| Compound | Symmetry | Method | ΔHf [eV atom⁻¹] |
|---|---|---|---|
| LaOsGe3 | I4mm | r2SCAN+rVV10 | -0.6 |
| BaC2O5 | Pna21 | HSE06 | -1.9 |
| CsBaCuO2 | Pnma | r2SCAN+U | -1.8 |
| Ra4Ba4PtHf7O24 | P-3m1 | r²SCAN | -3.4 |